First-principles data

FeCu3S4 (I-42m, No. 121)
functional: r²SCAN+rVV10
B0: 89 GPa

Ti2AgNdO6 (Pmc2_1, No. 26), substitutional aluminum impurity at the titanium site
functional: r²SCAN, against HSE06's band edges
remark: 4f levels left out
EA − EV of the dopant: 0.80 eV
depth ΔE of the deepest defect level from the closer of Ec and Ev: 0.80 eV